Calculated properties

Q: What does r²SCAN + Landauer transport give for the Σ29 (423)[11-2] symmetric tilt grain boundary in fcc Cu (remark: this method missed its lab check)?
A: The areal resistance is 0.252 fΩ m², the mean electron reflectivity is 22.1 % and the ballistic Landauer conductance per unit area is 0.8788 ×10¹⁵ S/m².

Task: estimate the r²SCAN + Landauer transport result for the MnP-type NiSi(010) / 4 atomic planes of hcp Ru(0001) / MnP-type NiSi(010) junction (stack listed bottom to top, 3:13:3 surface unit cells, maximum strain 2.8%, twist between close-packed rows of successive crystals 3° then 3°) (remark: this method missed its lab check on sharp joins of pure metals; an idealized interface; a lower structure may exist).
Answer: areal resistance 3.00 fΩ m², mean electron reflectivity 62.2 % and ballistic Landauer conductance per unit area 0.2075 ×10¹⁵ S/m²

Task: estimate the PBEsol + Landauer transport result for the W-terminated WC-type WC(0001) / bcc Mo(110) junction (ordered bottom → top, 14:15 lateral supercell, strained ≤1.1%, close-packed directions in parallel) (remark: the same calculation in r2SCAN missed its lab check on sharp joins of pure metals; an idealized interface).
Answer: areal resistance 5.13 fΩ m², mean electron reflectivity (incidence from the lower WC) 44.5 %, average electron reflection coefficient, incident from the top Mo 89.2 % and ballistic Landauer conductance per unit area 0.1303 ×10¹⁵ S/m²

Q: What does LAK + Landauer transport give for the fcc Cu(111) / B32 LiAl(110) junction (listed from the bottom up, matched at 10:2 surface cells, strained by up to 1.2%, each crystal's close-packed rows turned from the last one's by 6°) (remark: the same calculation in r2SCAN missed its lab check on sharp joins of pure metals; an idealized interface; sensitive to the cell, as the crystal has few channels)?
A: The areal resistance is 14.3 fΩ m², the mean electron reflectance for upward incidence from the lower Cu is 95.0 %, the mean interface reflection probability for electrons from the upper LiAl is 63.4 % and the ballistic Landauer conductance per unit area is 0.05555 ×10¹⁵ S/m².

Q: What does PBEsol + Landauer transport give for the Σ13 (431)[-111] symmetric tilt grain boundary in L12 Al3Sc (remark: the same calculation in r2SCAN missed its lab check on pure metals' clean boundaries)?
A: The areal resistance is 1.74 fΩ m², the mean electron reflectivity is 49.8 % and the ballistic Landauer conductance per unit area is 0.2861 ×10¹⁵ S/m².

Q: What does PBEsol + Landauer transport give for the Σ13 (111) twist grain boundary in fcc Ir (remark: the same calculation in r2SCAN missed its lab check)?
A: The areal resistance is 0.409 fΩ m², the mean electron reflectivity is 43.9 % and the ballistic Landauer conductance per unit area is 1.074 ×10¹⁵ S/m².

Q: What does PBEsol + Landauer transport give for the 70° (1 0 1)/(-5 -1 -2) asymmetric grain boundary in Os2Al3-type Ru2Al3 (remark: the same calculation in r2SCAN missed its lab check on pure metals' clean boundaries; a form of nearly equal energy has another resistance)?
A: The areal resistance is 2.81 fΩ m², the mean reflection coefficient for electrons arriving from the (1 0 1) grain is 57.5 %, the mean reflection coefficient for electrons arriving from the (-5 -1 -2) grain is 58.5 % and the ballistic Landauer conductance per unit area is 0.2060 ×10¹⁵ S/m².

Task: estimate the LAK + Landauer transport result for the bcc-W(110)/fcc-Rh(111) heterostructure (from bottom to top, interface supercell of 5:6 surface cells, strain no more than 1.9%, close-packed rows 19° off those of the crystal before) (remark: the same calculation in r2SCAN missed its lab check; an idealized interface; a lower structure may exist).
Answer: areal resistance 1.68 fΩ m², mean electron reflectance for upward incidence from the lower W 44.0 %, average electron reflection coefficient, incident from the top Rh 83.3 % and ballistic Landauer conductance per unit area 0.3783 ×10¹⁵ S/m²

Task: estimate the LAK + Landauer transport result for the (22-41)[1-100] symmetric tilt grain boundary in AlB2-type TiB2 (remark: the same calculation in r2SCAN missed its lab check on pure metals' clean boundaries).
Answer: areal resistance 2.84 fΩ m², mean electron reflectivity 50.4 % and ballistic Landauer conductance per unit area 0.1778 ×10¹⁵ S/m²

Task: estimate the LAK + Landauer transport result for the N-terminated rock-salt TiN(111) / bcc Mo(110) junction (listed from the bottom up, matched at 9:10 surface cells, strained by up to 0.7%, close-packed rows parallel) (remark: the same calculation in r2SCAN missed its lab check on sharp joins of pure metals; an idealized interface).
Answer: areal resistance 1.38 fΩ m², mean electron reflectivity (incidence from the lower TiN) 65.8 %, average electron reflection coefficient, incident from the top Mo 59.1 % and ballistic Landauer conductance per unit area 0.4518 ×10¹⁵ S/m²

Q: What does PBEsol + Landauer transport give for the bcc Mo(110) / Sc-terminated CrB-type ScSi(010) junction (ordered bottom → top, 12:6 lateral supercell, strained ≤1.7%, close-packed directions in parallel) (remark: the same calculation in r2SCAN missed its lab check on sharp joins of pure metals; an idealized interface)?
A: The areal resistance is 2.91 fΩ m², the mean electron reflectance for upward incidence from the lower Mo is 82.3 %, the mean interface reflection probability for electrons from the upper ScSi is 38.6 % and the ballistic Landauer conductance per unit area is 0.2076 ×10¹⁵ S/m².

Q: What does LAK + Landauer transport give for the asymmetric 61.9° grain boundary (1 -5 5)/(-7 -1 1) (Σ17) in fcc Al (remark: the same calculation in r2SCAN missed its lab check)?
A: The areal resistance is 0.384 fΩ m², the mean reflection coefficient for electrons arriving from the (1 -5 5) grain is 32.5 %, the mean reflection coefficient for electrons arriving from the (-7 -1 1) grain is 36.8 % and the ballistic Landauer conductance per unit area is 0.9041 ×10¹⁵ S/m².

Task: estimate the r²SCAN + Landauer transport result for the fcc Ir(111) / 1 atomic plane of bcc Ta(110) / fcc Ir(111) junction (written from the bottom layer up, lattice-matched with 6:5:6 surface cells, strains up to 0.9%, close-packed rows misoriented by 19° at the lower interface and 19° at the upper, upper lead in the same crystal orientation as the lower) (remark: this method missed its lab check on sharp joins of pure metals; an idealized interface).
Answer: areal resistance 0.995 fΩ m², mean electron reflectivity 65.4 % and ballistic Landauer conductance per unit area 0.6567 ×10¹⁵ S/m²

Task: estimate the PBEsol + SOC + Landauer transport result for the bcc Mo(110) / MnP-type PtSi(010) junction (listed from the bottom up, matched at 14:3 surface cells, strained by up to 2.1%, each crystal's close-packed rows turned from the last one's by 6°) (remark: the same calculation in r2SCAN missed its lab check on sharp joins of pure metals; an idealized interface).
Answer: areal resistance 2.58 fΩ m², mean electron reflectance for upward incidence from the lower Mo 79.9 %, mean interface reflection probability for electrons from the upper PtSi 41.2 % and ballistic Landauer conductance per unit area 0.2342 ×10¹⁵ S/m²

Task: estimate the LAK + Landauer transport result for the a fault with a vector of about [0.67 -0.67 0.5], which began as the antiphase boundary on (1 1 0) with displacement vector 1/2[1 -1 1] in CsCl-type IrAl (remark: the same calculation in r2SCAN missed its lab check on pure metals' clean boundaries; it slid to another displacement vector as it relaxed).
Answer: areal resistance 11.1 fΩ m², mean electron reflectivity 75.7 % and ballistic Landauer conductance per unit area 0.06822 ×10¹⁵ S/m²

Task: estimate the PBEsol + Landauer transport result for the bcc W(110) / 4 atomic planes of hcp Ti(0001) / fcc Cu(111) junction (stack listed bottom to top, 10:9:12 surface unit cells, maximum strain 2.2%, twist between close-packed rows of successive crystals 0° then 29°) (remark: the same calculation in r2SCAN missed its lab check on sharp joins of pure metals; an idealized interface).
Answer: areal resistance 5.21 fΩ m², mean electron reflectance for upward incidence from the lower W 82.4 %, average electron reflection coefficient, incident from the top Cu 85.5 % and ballistic Landauer conductance per unit area 0.1611 ×10¹⁵ S/m²

Q: What does LAK + Landauer transport give for the Ti-terminated C49 TiSi2(010) / 7 atomic planes of N-terminated rock-salt TiN(111) / Ti-terminated C49 TiSi2(010) junction (bottom-to-top order, commensurate at 3:5:3 surface unit cells, ≤2.2% strain, close-packed directions aligned) (remark: the same calculation in r2SCAN missed its lab check on sharp joins of pure metals; an idealized interface; may not be converged; a lower structure may exist)?
A: The areal resistance is 12.2 fΩ m², the mean electron reflectivity is 72.6 % and the ballistic Landauer conductance per unit area is 0.05945 ×10¹⁵ S/m².

Q: What does LAK + Landauer transport give for the hcp Ru(0001) / 7 atomic planes of hcp Ti(0001) / hcp Ru(0001) junction (stack listed bottom to top, 16:13:16 surface unit cells, maximum strain 1.5%, twist between close-packed rows of successive crystals 14° then 14°) (remark: the same calculation in r2SCAN missed its lab check on sharp joins of pure metals; an idealized interface)?
A: The areal resistance is 2.95 fΩ m², the mean electron reflectivity is 83.3 % and the ballistic Landauer conductance per unit area is 0.2823 ×10¹⁵ S/m².

Task: estimate the r²SCAN + Landauer transport result for the fcc Cu(111) / D513 Ni2Al3(11-20) junction (listed from the bottom up, matched at 12:2 surface cells, strained by up to 2.8%, close-packed rows parallel) (remark: this method missed its lab check on sharp joins of pure metals; an idealized interface).
Answer: areal resistance 0.755 fΩ m², mean electron reflectance for upward incidence from the lower Cu 56.9 %, mean interface reflection probability for electrons from the upper Ni2Al3 15.8 % and ballistic Landauer conductance per unit area 0.4810 ×10¹⁵ S/m²

Q: What does PBEsol + Landauer transport give for the C11b MoSi2(110) homojunction with an interfacial nitrogen coverage of 7.1 atoms/nm² (lower layer first, close-packed rows parallel) (remark: the same calculation in r2SCAN missed its lab check on sharp joins of pure metals; an idealized interface; sensitive to the cell, as the crystal has few channels)?
A: The areal resistance is 14.6 fΩ m², the mean electron reflectivity is 63.9 % and the ballistic Landauer conductance per unit area is 0.04367 ×10¹⁵ S/m².

Task: estimate the PBEsol + SOC + Landauer transport result for the hcp Ru(0001) / I4/mmm Pt2Si(112) junction (ordered bottom → top, 15:4 lateral supercell, strained ≤1.9%, close-packed directions in parallel) (remark: the same calculation in r2SCAN missed its lab check on sharp joins of pure metals; an idealized interface).
Answer: areal resistance 1.82 fΩ m², mean electron reflectance for upward incidence from the lower Ru 78.9 %, mean interface reflection probability for electrons from the upper Pt2Si 50.3 % and ballistic Landauer conductance per unit area 0.3541 ×10¹⁵ S/m²

Q: What does LAK + Landauer transport give for the CsCl-type RhAl(110) / about 10 Å of melt-quenched TiN / CsCl-type RhAl(110) junction (lowest-energy structure of 3 small-cell samples, stack written from bottom to top, close-packed directions parallel) (remark: the same calculation in r2SCAN missed its lab check on sharp joins of pure metals; a learned potential made the glass)?
A: The areal resistance is 11.3 fΩ m², the mean electron reflectivity is 82.1 % and the ballistic Landauer conductance per unit area is 0.07265 ×10¹⁵ S/m².

Q: What does PBEsol + Landauer transport give for the asymmetric 52.2° grain boundary (3 -4 0)/(2 -11 10) (Σ75) in bcc Nb (remark: the same calculation in r2SCAN missed its lab check; may depend on the cell's size)?
A: The areal resistance is 0.639 fΩ m², the mean reflection coefficient for electrons arriving from the (3 -4 0) grain is 54.8 %, the mean reflection coefficient for electrons arriving from the (2 -11 10) grain is 54.6 % and the ballistic Landauer conductance per unit area is 0.8555 ×10¹⁵ S/m².

Q: What does LAK + Landauer transport give for the asymmetric 43.2° grain boundary (5 -8 4)/(-10 -2 1) (Σ35) in L12 Al3Li (remark: the same calculation in r2SCAN missed its lab check on pure metals' clean boundaries; a form of nearly equal energy has another resistance)?
A: The areal resistance is 0.894 fΩ m², the mean reflection coefficient for electrons arriving from the (5 -8 4) grain is 44.2 %, the mean reflection coefficient for electrons arriving from the (-10 -2 1) grain is 44.5 % and the ballistic Landauer conductance per unit area is 0.4962 ×10¹⁵ S/m².

Task: estimate the PBEsol + Landauer transport result for the fcc Ir(111) / CsCl-type RuSi(110) junction (listed from the bottom up, matched at 13:7 surface cells, strained by up to 1%, close-packed rows parallel) (remark: the same calculation in r2SCAN missed its lab check on sharp joins of pure metals; an idealized interface).
Answer: areal resistance 3.03 fΩ m², mean electron reflectance for upward incidence from the lower Ir 88.3 %, mean interface reflection probability for electrons from the upper RuSi 46.1 % and ballistic Landauer conductance per unit area 0.2219 ×10¹⁵ S/m²

Q: What does LAK + Landauer transport give for the hcp Ru(0001)/3.5 B atoms per nm²/hcp Ru(0001) junction (lower layer first, close-packed rows parallel) (remark: the same calculation in r2SCAN missed its lab check on sharp joins of pure metals; an idealized interface)?
A: The areal resistance is 0.403 fΩ m², the mean electron reflectivity is 40.8 % and the ballistic Landauer conductance per unit area is 1.011 ×10¹⁵ S/m².

Q: What does r²SCAN + Landauer transport give for the Σ59 (553)[1-10] symmetric tilt grain boundary in fluorite CoSi2 (remark: this method missed its lab check on pure metals' clean boundaries; a lower structure may exist)?
A: The areal resistance is 3.51 fΩ m², the mean electron reflectivity is 74.1 % and the ballistic Landauer conductance per unit area is 0.2112 ×10¹⁵ S/m².

Q: What does LAK + Landauer transport give for the Σ21 (4-21)[11-2] symmetric tilt grain boundary in fcc Au (remark: the same calculation in r2SCAN missed its lab check)?
A: The areal resistance is 0.237 fΩ m², the mean electron reflectivity is 17.3 % and the ballistic Landauer conductance per unit area is 0.7310 ×10¹⁵ S/m².

Q: What does r²SCAN + Landauer transport give for the Σ7 (321) twin boundary in B20 CoSi (remark: this method missed its lab check on pure metals' clean boundaries; sensitive to the cell, as the crystal has few channels; may not be converged)?
A: The areal resistance is 36.1 fΩ m², the mean electron reflectivity is 70.6 % and the ballistic Landauer conductance per unit area is 0.01953 ×10¹⁵ S/m².

Task: estimate the LAK + Landauer transport result for the asymmetric 35.4° grain boundary (1 -4 1)/(-11 -4 5) (Σ27) in CsCl-type ScAl (remark: the same calculation in r2SCAN missed its lab check on pure metals' clean boundaries; a lower structure may exist; may depend on the cell's size).
Answer: areal resistance 4.19 fΩ m², mean electron reflectivity 61.1 % and ballistic Landauer conductance per unit area 0.1457 ×10¹⁵ S/m²

Q: What does PBEsol + Landauer transport give for 7.9 Cl atoms per nm² between two CsCl-type RuAl(110) crystals (lower layer first, close-packed rows parallel) (remark: the same calculation in r2SCAN missed its lab check on sharp joins of pure metals; an idealized interface)?
A: The areal resistance is 3.13 fΩ m², the mean electron reflectivity is 81.0 % and the ballistic Landauer conductance per unit area is 0.2589 ×10¹⁵ S/m².

Q: What does r²SCAN + Landauer transport give for the junction of face-centered cubic copper (111) and hexagonal close-packed ruthenium (0001) (min. energy of 3 small samples, bottom → top, 13:12 in-plane cells, strain ε_max = 1.4%, twist θ = 16° between close-packed rows, ~50 at.% randomly swapped between the two interface planes) (remark: this method missed its lab check on sharp joins of pure metals; the mixing is imposed, and needn't be stable)?
A: The areal resistance is 0.982 fΩ m², the mean electron reflectance for upward incidence from the lower Cu is 47.7 %, the average electron reflection coefficient, incident from the top Ru is 66.4 % and the ballistic Landauer conductance per unit area is 0.5809 ×10¹⁵ S/m².